Computed values

formula; space group; method; result
rhombohedral BeMg4SSe4; R3m, No. 160; r²SCAN; theoretical minimum direct band gap 3.293 eV
SrBa3S4; R-3m; SevenNet-0 (machine-learned potential); ΔEf -2.13 eV/atom
MnFe3Ni2Ge2; Fmmm; r²SCAN; V/N 12.0 Å3/atom
trigonal magnesium lead tin sulfide (MgPbSnS3); P3m1, No. 156; EV93; effective mass of electrons 0.35 m_e